{"formula": "germanium (100)-(2×1) with a single bromine on each dimer atom", "case": "etch step (*Ge)2(*GeBr)GeBr + Br(g) → Ge-Br-Ge, with the radical bridging the two atoms whose bond has parted (Br• breaking the Ge-Ge dimer bond), 1.28 nm^2 surface supercell", "xc": "RPBE//r2SCAN+rVV10", "remark": "not checked against measurements; without the halogen atom's spin-orbit coupling", "reaction energy relative to the separated reactants [eV]": 0.01}
{"formula": "the reaction Al(C2H5)2(acac)* → Al(C2H5)(acac)* + C2H5* on Al/Cu-terminated θ-CuAl2(101)", "case": "acac: acetylacetonate", "xc": "rev-vdW-DF2", "remark": "this method puts whole depositions too far uphill", "ΔE_rxn (species adsorbed separately) [eV]": -0.53}
{"formula": "the reaction SiFI3* → SiI3* + F* on Si/Ti-terminated C54-TiSi2(131) (axes a < b < c)", "xc": "RPBE//rev-vdW-DF2", "remark": "not checked against measurements; an adsorbate has partly split; close to its periodic image, so may depend on the cell's size", "ΔE_rxn (species adsorbed separately) [eV]": -1.16}
{"formula": "fragmentation of surface-bound SiH3N(CH3)2 into N(CH3)2 and SiH3 adsorbates on NiSi(010) (Ni and Si in the terminating layer, unit cell edges b < a < c)", "xc": "r2SCAN+rVV10//rev-vdW-DF2", "remark": "not checked against measurements; a pose with a barely broken bond is lower", "ΔE_rxn (species adsorbed separately) [eV]": -0.10}
{"formula": "organosilicate glass (SiCOH) with 25% of the bridging O atoms replaced by CH2 (Si32C16O48H32 supercell)", "case": "reaction Si-O + H2S → Si-SH + H-O of one molecule with one Si-O bond, site selected as typical, Si–O distance 1.62 Å, first shell of 3 O and 1 C for the attacked Si and 2 Si for the leaving O, Si–O–Si = 133°", "xc": "r2SCAN+rVV10", "remark": "this method missed its lab check on reaction energies; the glass is a bond-switching model; the attacked bond doesn't fully break", "energy of the product minus that of the free molecule plus the empty glass [eV]": 1.75}
{"formula": "clean Pt(111)", "case": "reaction NH2* → NH* + H* (ligand's decomposition on a metal; following NH3 → NH2* + H), periodic surface cell, 1.07 nm²", "xc": "rev-vdW-DF2//r2SCAN+rVV10", "remark": "not checked against measurements; its electronic state is in doubt", "E_rxn [eV]": 0.23, "energy of reaction to the product, lowest-energy site found [eV]": 0.00}
{"formula": "the reaction Hf(NH3)Cp2Cl2* → Hf(NH2)Cp2Cl2* + H* on Hf/N-terminated HfN(100)", "xc": "RPBE//rev-vdW-DF2", "remark": "this method puts whole depositions too far uphill; an adsorbate's ring lies on the surface, and has nearly left its metal", "ΔE_rxn (species adsorbed separately) [eV]": -1.62}
{"formula": "the reaction CH3CH2CCHCHCHCH* → CH3CH2CCHCCHCH* + H* on Co/Si-terminated CoSi2(110)", "xc": "r2SCAN+rVV10//rev-vdW-DF2", "remark": "not checked against measurements", "ΔE_rxn (species adsorbed separately) [eV]": -0.87}
{"formula": "(100) LiF surface", "case": "ligand transfer F* + Hhfac → hfac* + HF, which hands hfac to a top Li atom (originally bonded to 5 F), 1.18 nm^2 surface supercell", "xc": "RPBE//r2SCAN+rVV10", "remark": "not checked against measurements; the product has a lower form", "energy of the separated products relative to the separated reactants [eV]": 1.64}
{"formula": "dissociation of adsorbed cyclo[C(CH3)(SiH)CHCHCHCH] into adsorbed MeCp and adsorbed SiH on Si-terminated ZrSi2(021), with axes c < a < b", "xc": "r2SCAN+rVV10//rev-vdW-DF2", "remark": "not checked against measurements", "ΔE_rxn (species adsorbed separately) [eV]": -0.70}
{"formula": "CNH(ads) → NH(ads) + C(ads) on Al-terminated NiAl(100)", "xc": "optB88-vdW//rev-vdW-DF2", "remark": "not checked against measurements", "ΔE_rxn (species adsorbed separately) [eV]": -0.92}
{"formula": "the reaction H2* + I* → HI* + H* on Al/Sc-terminated Al3Sc(111) precovered with 6.0 I per nm²", "case": "1.16 nm² cell", "xc": "RPBE//rev-vdW-DF2", "remark": "not checked against measurements", "ΔE_rxn (species adsorbed separately) [eV]": 0.26}